Calculated properties

Q: What does DFT-PBEsol give for a (0 1 0)-oriented surface of tantalum boride Ta3B4 (Immm) (8.2 Å film)?
A: The electron work function is 4.67 eV.

Q: What does DFT-PBE give for the W-Mo compound W2Mo3 (C2/m)?
A: The minimum atomic pair distance r_min is 2.740 Å.

Q: What does DFT-PBEsol give for Se_{S} in aluminum sulfide Al2S3 (R-3c) (1 in 18)?
A: The calculated maximum gap around the Fermi energy is 2.252 eV and the calculated ε(lowest unoccupied) − ε(highest occupied) is 2.252 eV.
Experimentally, undoped Al2S3 (P61) has a band gap of 4.1 eV.

Task: estimate the PBE0@PBE result for a 2D slab of tungsten molybdenum selenide WMoSe4 (Pmmn) (1 layer).
Answer: electron affinity χ 3.02 eV